Computed values

Within PBE0-D3(BJ)//ωB97X-D3(BJ), the gas-phase dissociative electron attachment e⁻ + Pt(acac)2 → Pt(acac)⁻ + acac (acac: acetylacetonato) (remark: not checked against measurements) is found to have an E$_{th}$ (thermochemical, 0 K) of 3.69 eV.
Within harmonic transition-state theory on RPBE//rev-vdW-DF2, the reaction I2* → 2 I* on Si-terminated NbSi2(10-12) (remark: the saddle is mainly another motion than the bond's breaking) is found to have a log10 of the forward rate constant in s⁻¹ at 200 °C of 10.6, a log10 of the forward rate constant in s⁻¹ at 300 °C of 10.9, a log10 of the forward rate constant in s⁻¹ at 400 °C of 11.1, a 300 °C reverse rate constant per site at unit coverages, log10(k/s⁻¹) of -8.1 and a log10 γ at 300 °C, γ = reaction probability per gas-surface collision of -2.3.
Within CCSD(T)//ωB97X-D3(BJ), the gas-phase dissociative electron attachment e⁻ + SiH3(tBu) → SiH3⁻ + tBu (remark: not checked against measurements) is found to have an E$_{th}$ (thermochemical, 0 K) of 2.00 eV.
EtSH adsorbed on hydroxylated wurtzite ZnO(10-10), with 3.0 terminal OH, 3.0 bridging OH and 3.0 H2O per nm² (coverage 0.75 per nm², reacted: split into C2H5S (on Zn) and OH2 (with OH from the surface, unbound), 1 S-H bond opened) was studied in RPBE-D3//r2SCAN+rVV10 (remark: not checked against measurements; other products may be lower), where its energy of reactive adsorption from the gas phase, negative for exothermic adsorption equals -0.88 eV.
a HfO$_2$/Ge(001) stack (interface 1, the upper (001) face of Ge against HfO2) was studied in HISS (remark: one small model of the interface; the same calculation in HSE06 missed its lab check), where its valence-band offset between Ge and amorphous HfO$_2$, positive when the Ge VBM is higher equals 2.20 eV and its electron barrier height from the Ge CBM to the amorphous HfO$_2$ CBM equals 3.22 eV.
an N dangling bond (backed by two Si) with O in place of the N near the interface of Si4O5N2 on Si(001) (in the amorphous Si$_4$O$_5$N$_2$, 4.5 Å away from interface 2) was studied in HSE (remark: one site in one model; not checked against measurements), where its passivation reaction energy (negative if exothermic) exchanging atoms with O2 molecules and N2 molecules (Fermi level at mid-gap of Si) equals -4.25 eV.
The reaction Hf* + 4 F* + 4 HNMe2(g) → Hf vacancy + Hf(NMe2)4(g) + 4 HF(g) at a top Hf atom (originally bonded to 5 F and 1 O) on am-HfO$_2$ with 6.7 F per nm² of surface (in-plane supercell area: 1.19 nm2) was studied in rev-vdW-DF2//r2SCAN+rVV10 (remark: r2SCAN+rVV10 missed its lab check on which materials etch; one patch of a glass that a learned potential made; the surface is metastable, as it has a lower form), where its overall ΔE per removed atom equals 7.97 eV.
the Σ5 (430)/(100)[001] asymmetric tilt grain boundary in bcc Nb was studied in RPBE (remark: the same calculation in r2SCAN missed its lab check; may depend on the cell's size), where its grain boundary energy equals 1.224 J m⁻².
Within HSE06-D3(BJ)//r2SCAN+rVV10, the etch step *Ga + *OH + HCl(g) → *Ga-Cl + H2O(g) (HCl turning OH into H2O) on GaN(10-10) passivated with a single OH on every outermost Ga and a single H on every outermost N (lateral cell size: 0.99 nm²) (remark: the saddle covers only a later part of the step) is found to have a calculated energy gap E$_g$ of the thin slab with its surface states at the transition state of 3.82 eV.
Within HSE, Rh$_2$Sb (space group Pnma) (at the r2SCAN equilibrium geometry, lattice constants ordered b < a < c) is found to have a ballistic-limit conductance per cross-sectional area, current crossing the (001) plane of 0.331 ×10¹⁵ S/m², a ballistic-limit conductance per cross-sectional area, current crossing the (100) plane of 0.256 ×10¹⁵ S/m², a ballistic-limit conductance per cross-sectional area, current crossing the (010) plane of 0.304 ×10¹⁵ S/m², a ballistic-limit conductance per cross-sectional area, current crossing the (110) plane of 0.297 ×10¹⁵ S/m², a ballistic-limit conductance per cross-sectional area, current crossing the (101) plane of 0.304 ×10¹⁵ S/m² and a ballistic-limit conductance per cross-sectional area, current crossing the (011) plane of 0.322 ×10¹⁵ S/m².
Within LAK on r2SCAN geometries, an O atom (bonded to 1 In, 2 Ga and 1 Zn; 2.69 Å from the defect) at interstitial H (charge -1; as a hydroxyl; nearest metals Ga at 2.5 Å, Ga at 2.6 Å, Zn at 2.6 Å, In at 2.7 Å and Ga at 2.8 Å) in amorphous InGaZnO4 (cooled at 270 K/ps) (remark: such values missed their lab check; a learned potential made the glass; it may ionize in a larger cell; metals trap two of the electrons, and in HSE06 such forms are almost never as stable as charge +1; includes a lasting rearrangement of the glass) is found to have a ¹⁷O quadrupole coupling C_Q (eQV_zz/h) of -2.10 MHz.
The band of the O-H stretch of OH bonded to Si (2 modes per cell) on a-SiO$_2$ terminated by OH at an areal density of 4.1 nm⁻² (slab model with a cell area of 1.5 nm²) was studied in GGA-PBEsol (remark: one small patch, and a learned potential made the glass), where its mean internuclear distance r of the bonds taking part in the stretch equals 0.970 angstrom.
Within ωB97X-D3(BJ), H + CoCl$_2$ → HCl + CoCl (abstraction, gas phase) is found to have a Co–Cl bond distance (reacting bond, first reactant) of 2.09 angstrom, a Mayer bond order (MBO) of the reactive Co–Cl bond in the first reactant of 1.13 and a Hirshfeld atomic charge on cobalt in reactant 1 of 0.44 e.
an isolated pair of neutral Ni and Cd atoms (lowest electronic state found, relative to the separate atoms) was studied in scalar-relativistic ωB97M-V (remark: not checked against measurements), where its interaction energy ΔE$_{int}$ at 2.2 Å equals 0.046 eV and its interaction energy ΔE$_{int}$ at 2.4 Å equals -0.364 eV.
gaseous AgMe (name: methylsilver) was studied in B2GP-PLYP-D3(BJ)//ωB97X-D3(BJ) (remark: not checked against measurements), where its vertical IE equals 8.56 eV, its adiabatic ionisation energy equals 8.27 eV, its E(neutral) − E(anion) with both at the neutral equilibrium geometry equals 0.39 eV, its adiabatic electron affinity E$_{ea}$ equals 0.45 eV and its vertical photodetachment energy of the anion equals 0.47 eV.
Within r2SCAN+rVV10, the reaction H(g) → H(surface) on initially clean RuAl(110) after adsorption of 8.0 H atoms per nm² (in-plane supercell area: 1.00 nm2) (remark: this method missed its lab check; r2SCAN+rVV10's magnetism here may be an artefact) is found to have a cumulative average reaction energy up to this coverage, starting from zero of -3.18 eV.
oxygen vacancy (V_O) close to the interface between amorphous HfO$_2$ and amorphous In$_2$O$_3$ (1.0 Å into the amorphous HfO2 from interface 1, total charge +2, reaction: among the atoms of H in the O vacancy + H on a nearby anion, a step that breaks In-H, Hf-H and O-H and forms In-H, Hf-H and O-H) was studied in HISS (remark: one path at one site in one model; a more direct path may be much lower; not checked against measurements), where its forward reaction barrier equals 1.82 eV and its reverse energy barrier equals 1.82 eV.
the (1 1 0) fault in CsCl-type IrAl whose displacement vector moved from the antiphase value 1/2[1 -1 1] to roughly [0.67 -0.67 0.5] was studied in r²SCAN (remark: it slid to another displacement vector as it relaxed), where its largest interstitial site radius, center to nearest nucleus equals 1.93 angstrom.
Within r²SCAN, an O atom (neighbours Ga at 1.84 Å (which has 4 O), Ga at 1.89 Å (5 O), Ga at 2.03 Å (5 O); H at 1.88 Å; 1.88 Å from the defect) at interstitial H (charge 0; as H on metal; nearest metals Ga at 2.0 Å, Ga at 2.4 Å, Ga at 2.9 Å, Ga at 3.0 Å and Ga at 3.0 Å) in amorphous Ga-Zn-O with Ga:Zn = 5:1 (remark: a learned potential made the glass; this form is never the stable one in HSE06) is found to have a Fermi contact coupling A$_{iso}$ of ¹⁷O of -81.0 MHz, a ¹⁷O HFC tensor principal value of least magnitude of -57.0 MHz, an intermediate-magnitude principal component of the oxygen-17 hyperfine interaction of -58.0 MHz and a principal ¹⁷O HFCC (largest in magnitude) of -128 MHz.
scission of surface-bound Al(CH$_2$CHCH$_2$)(C$_2$H$_5$)$_2$ into surface-bound Al(C$_2$H$_5$)$_2$ and CH$_2$CHCH$_2$ on the Al/Ni termination of NiAl(110) was studied in rev-vdW-DF2, where its Al–C distance in the transition state, breaking bond equals 3.39 angstrom, its magnitude of the imaginary vibrational wavenumber at the saddle point, slab kept rigid equals 12 cm^-1, its net charge on the adsorbate at the saddle point (Bader partitioning) equals 0.13 e and its ΔZPE‡ (forward) equals 0.00 eV.
The band of the antisymmetric N-H stretch of weakly hydrogen-bonded NH2 bonded to Al (one mode per cell) at the reacting site after the step N-H* + Hf(NMe2)4 → N-Hf(NMe2)3* + HNMe2 on saturated AlN(10-10) with one Al–NH$_2$ bond per topmost Al and one N–H bond per topmost N (slab model with a cell area of 0.9 nm²) was studied in r2SCAN+rVV10 (remark: noisy force constants; the product may have lower forms), where its ω$_{harm}$ equals 3561 cm^-1 and its harmonic frequency of the deuterated isotopologue (D replacing H) equals 2619 cm^-1.
Within scalar-relativistic MP2, an isolated pair of neutral Be and W atoms (lowest electronic state found, head-on collision, by centre-of-mass energy) (remark: not checked against measurements) is found to have a distance of closest approach at 300 eV of 0.578 angstrom, a distance of closest approach at 1000 eV of 0.3859 angstrom and a distance of closest approach at 3000 eV of 0.247 angstrom.
HiPr-amd adsorbed on Cu(111) (HiPr-amd: N,N'-diisopropylacetamidine) was studied in rev-vdW-DF2, where its ΔE$_{ZPE}$ upon adsorption equals 0.01 eV, its adsorbate net charge from Bader charge analysis equals 0.04 e, its adsorption-induced work function shift Δφ for a surface area of 1.41 nm² per adsorbate equals -1.26 eV and its ω$_{max}$ of the adsorbate (harmonic) equals 3183 cm^-1.
the gas-phase dissociation ZnCl(hmds) → ZnCl + hmds (hmds: bis(trimethylsilyl)amido) was studied in ωB97M-V//ωB97X-D3(BJ) (remark: not checked against measurements), where its bond cleavage energy at 0 K equals 3.94 eV.